Calculated properties

| Formula | Space group | System | Theory | Result |
|---|---|---|---|---|
| YZr2TaO8 | P2/c | (011) surface | r2SCAN | γ$_{surf}$ 1.0 J/m2 |
| TlSe-type TlInSe$_2$ | - | carriers: both | HSE06 with spin-orbit coupling where it matters, averaged at 300 K | average effective mass of holes with the HSE06 hybrid functional 0.44 m_e |